optB88-vdW//rev-vdW-DF2 run on SiHCl₂* -> SiHCl* + Cl* on IrSi(011) with Si termination, in the b < a < c setting (remark: not checked against measurements) finished: reaction energy relative to isolated adsorbed species, without coadsorbate interactions = -0.43 eV
B2GP-PLYP-D3(BJ)//ωB97X-D3(BJ) run on gaseous SeCl(NEtMe), name: chloro(ethylmethylamido)selenium (remark: not checked against measurements) finished: vertical ionization energy = 8.59 eV, EA_ad (anion is a loosely bound fragment complex) = 1.69 eV, anion VDE (anion is a weakly bound complex of fragments) = 4.16 eV
PBE0-D3(BJ)//ωB97X-D3(BJ) run on gas-phase ion-pair formation e⁻ + BF3(SMe2) → BF2(SMe2)⁺ + F⁻ + e⁻ (remark: not checked against measurements) finished: thermochemical threshold at 0 K = 9.06 eV
RPBE//rev-vdW-DF2 run on CH₂CHCCH(ads) on Al-terminated CuAl₂(001), θ phase (remark: the same calculation in rev-vdW-DF2 missed its lab check) finished: adsorption energy, with more negative values meaning stronger binding = -1.81 eV, formation energy (reference species: CH₄(g), H₂(g)) = 5.31 eV
rev-vdW-DF2 run on dissociation of adsorbed CH₂NH into adsorbed CH₂ and NH on the Al-terminated Al₃Ta(110) surface (remark: not checked against measurements) finished: reaction energy relative to isolated adsorbed species, without coadsorbate interactions = -0.89 eV
PBEsol on r2SCAN+rVV10 geometries run on a free-standing (001) film of 3 cation layers cut from polar orthorhombic (Pca21) Hf0.5Zr0.5O2, polar axis c, Hf and Zr in alternate planes, with 2 H2O taken up on each face and 1 × (H⁺ taken off on the positive face and H⁺ added on the negative face) per 26 Å² cell (remark: not checked against measurements) finished: surface energy (mean of both faces, relative to the crystal and free H2O at 0 K) = -0.29 J m⁻², E − E_ref (ref.: bulk monoclinic P21/c with isolated H₂O at 0 K) = -101.9 meV per cation, parent-crystal ΔE vs. bulk monoclinic (P21/c) = 55.8 meV per cation, ΔE per cell for H₂O uptake by the bare film (ΔE < 0 is favorable) = -8.135 eV
DFT-HSE06 run on monoclinic HfO₂ (space group P2₁/c, no. 14), barium-on-hafnium substitution, spin magnetic moments of 1 and 0 μB in charge states +1 and 0, respectively (remark: from an extrapolated curve; such values missed their lab check) finished: reorganization energy in charge state +1, from the optimized geometry of charge state 0 = 1.06 eV, Huang–Rhys factor in charge state +1, starting from the geometry of charge state 0 = 30
a collision-limit estimate on PBE0-D3(BJ) run on gas-phase reaction TaCl4(hfac) → TaCl4 + hfac, hfac: hexafluoroacetylacetonato (remark: not checked against measurements) finished: upper-limit estimate of log10(k∞ / s⁻¹) at T = 200 °C = -21.7, upper-limit estimate of log10(k∞ / s⁻¹) at T = 300 °C = -14.1, upper-limit estimate of log10(k∞ / s⁻¹) at T = 400 °C = -8.9
ωB97X-D3(BJ) run on gaseous GeH3(OMe)⁺, doublet, cation of: methoxygermane finished: ZPE = 1.707 eV
transition-state theory on rev-vdW-DF2//r2SCAN+rVV10 run on clean Ge(001)-2×1, reaction SiH4(g) → SiH3* + H* (dissociative adsorption; SiH3 goes to the Ge atom and H to the Ga atom) at the two atoms of one dimer (bare Ge and bare Ga), 2.56 nm² cell (remark: r2SCAN+rVV10 missed its lab check on barriers) finished: lg(r/s⁻¹) per free surface site, gas → TS, 1 Torr, 300 °C = -2.0, lg(r/s⁻¹) per free surface site, gas → TS, 1 Torr, 400 °C = -1.2, lg(r/s⁻¹) per free surface site, gas → TS, 1 Torr, 500 °C = -0.6, log₁₀ of the first-order rate constant for reaction from the adsorbed state, in s⁻¹, at 300 °C = 5.1, log₁₀ of the first-order rate constant for reaction from the adsorbed state, in s⁻¹, at 400 °C = 6.1, log₁₀ of the first-order rate constant for reaction from the adsorbed state, in s⁻¹, at 500 °C = 6.9
r2SCAN-D4//ωB97X-D3(BJ) run on gas-phase dissociative ionization e⁻ + S(OH)(OiPr) → S(OH) + OiPr⁺ (rearranged) + 2 e⁻ (remark: not checked against measurements) finished: thermochemical threshold at 0 K = 8.31 eV
rev-vdW-DF2 run on CH₃N(CH)CH₃ adsorbate on the Al/Rh-terminated RhAl(110) facet finished: Bader net charge Q_ads = 0.11 e, ΔΦ upon adsorption (1 adsorbate per 1.01 nm²) = -1.49 eV, highest adsorbate normal-mode frequency (harmonic approximation) = 3058 1/cm
r2SCAN+rVV10 run on H-covered GaP(001)-2×2, neutral As atom on P's site, one H on each dimer, 1.18 nm² cell finished: mean length of the As atom's bonds to the host (in the top atomic layer (a covered site)) = 2.45 Å, mean length of the As atom's bonds to the host (in the top atomic layer (a threefold site next to one anion)) = 2.43 Å, mean distance from As in the third atomic layer to its bonded host neighbours = 2.47 Å, mean length of the As atom's bonds to the host (in the fifth atomic layer) = 2.42 Å, mean length of the As atom's bonds to the host (in the seventh atomic layer) = 2.43 Å, mean length of the As atom's bonds to the host (in the ninth atomic layer) = 2.42 Å
transition-state theory on optB88-vdW//r2SCAN+rVV10 run on TiN(111), with a full layer of O in the places of the next N, and H on one O in three, MoCl5 adsorbed on a full inhibitor layer of trimethoxy(propyl)silane (bound by Si(nPr)(OMe)3 + H* → SiC5H13O2* + CH4O; 1.8 per nm²), 1.62 nm² cell (remark: not checked against measurements; each molecule is taken to wait as the bound ion; the adsorbed precursor is ionized, so this holds only at about one per cell; with estimated vibrations) finished: Arrhenius activation energy for molecular desorption (400 °C) = 1.69 eV, common logarithm of k_des in s⁻¹ for the molecularly adsorbed species leaving intact at 250 °C = 0.5, common logarithm of k_des in s⁻¹ for the molecularly adsorbed species leaving intact at 400 °C = 4.2, common logarithm of k_des in s⁻¹ for the molecularly adsorbed species leaving intact at 550 °C = 6.5
HSE06 on r2SCAN geometries run on a-InGaZnO₄ at a low density of 5.53 g/cm³, Ga atom (bonded to 4 O at 1.84 to 1.87 Å) (the higher in coupling of 2 such), defect-free quenched configuration #4 (remark: such values missed their lab check; a learned potential made the glass; the sign means little, as η is near 1) finished: NQCC C_Q for Ga-71 = -10.8 MHz
PBEsol ΔSCF on r2SCAN geometries run on diamond-cubic Ge, complex formed by a substitutional nitrogen impurity and a substitutional boron impurity, at the measured lattice, charge 0, atom: N with 3 Ge at 1.96 Å, part of the defect (remark: such values missed their lab check; one k-point can split like atoms by about 0.3 eV; less sure, as charge may have moved towards the hole) finished: N 1s XPS chemical shift vs. N on the Ge site (q = -1) = 0.43 eV
DFT-HSE06 run on wurtzite ZnO (space group P6₃mc, no. 186), complex formed by a nitrogen-on-oxygen substitution and a copper-on-zinc substitution, charge +2, spin 1, about Cs symmetry, nucleus: N with 1 O at 1.36 Å, 1 Cu at 1.87 Å and 1 Zn at 2.13 Å, part of the defect and with the most spin finished: site-projected net spin of p character (PAW sphere) = 0.706 electrons
r2SCAN-D4/SMD//B3LYP-D4 with no outer waters run on aqueous conversion of [Cu(NO3)2(H2O)2]⁻ (tetrahedral, singlet, ligand bound by 2 O) to [Cu(NO3)2(H2O)]⁻ (T-shaped, singlet, ligand bound by 2 O), balanced by liquid water; ligand, in any protonation state: nitrate (remark: not checked against measurements) finished: Gibbs energy change under standard-state conditions at 25 °C = -3.8 kJ/mol
DFT-r2SCAN run on amorphous Ga2O3, O atom (bonded to 3 Ga; 3.33 Å from the defect) at interstitial H (charge -1; as a hydroxyl; nearest metals Ga at 2.4 Å, Ga at 2.7 Å, Ga at 3.6 Å, Ga at 3.7 Å and Ga at 3.7 Å) (remark: not checked against measurements; a learned potential made the glass; metals trap two of the electrons, and in HSE06 such forms are almost never as stable as charge +1; without the cell's charged background, about 0.2 eV higher per unit of positive charge; with the core hole its sign may differ) finished: initial-state O 1s binding energy relative to the average for oxygen in the defect-free film = -0.27 eV, O 1s binding energy shift in the initial-state approximation, relative to the same atom without the defect = -0.13 eV
r2SCAN+rVV10 run on hydrogenated a-C containing 36 atom % H (C₉₆H₅₄ supercell), reaction C=C + H2O → C(OH)-CH of one molecule with one C=C bond, at one 1.33 Å bond picked as typical, with the attacked C bonded to 3 C, and the double bond's other C to 3 C at angles of 108° and 125° to the bond, at the transition state (remark: the glass is a bond-switching model; the highest of 2 saddles) finished: imaginary frequency ωi of the unstable mode in an otherwise rigid glass = 258 1/cm, distance from the attacked C to the double bond's other C = 1.46 Å, distance of the molecule's oxygen atom from the attacked carbon atom = 2.24 Å, interatomic distance between the reacting molecule's O and the migrating H = 2.09 Å, distance from the double bond's other C to the transferred H = 1.09 Å
r2SCAN + Landauer transport run on Sn substituting for Co at the Σ11 (113)[1-10] symmetric tilt grain boundary in fluorite CoSi2, 2.13 solute atoms per nm² (remark: this method missed its lab check on pure metals' clean boundaries; may not be converged) finished: ΔRA relative to the clean boundary = 0.51 fΩ m², RA = 2.49 fΩ m², mean reflection coefficient for electrons = 66.7 %, conductance per area from the Landauer formula = 0.2674 ×10¹⁵ S/m²
ωB97M-V//ωB97X-D3(BJ) run on gaseous CF3OCF3, name: bis(trifluoromethyl) ether (remark: not checked against measurements) finished: EA_ad (anion is a loosely bound fragment complex) = 0.17 eV
rev-vdW-DF2 run on reaction SiHCH3* → SiCH3* + H* on Si-terminated ZrSi2(021) (axes c < a < b) (remark: not checked against measurements) finished: reaction energy relative to isolated adsorbed species, without coadsorbate interactions = -0.42 eV
rev-vdW-DF2 run on O/Al(111), O at its most stable site, 2.0 atoms/nm² (remark: this method missed its lab check on pure metals) finished: ΔE_ads for H₂O(g) + * → O* + H₂(g) (negative if exothermic) = -2.05 eV